Simulation summary

Calculations on ordered YAs0.25P0.75 in Cmmm with r2SCAN yield a CIE L* of 66, a CIELAB a* of 2, a colour coordinate b* of 1 and a CIE 1976 a,b chroma of 2.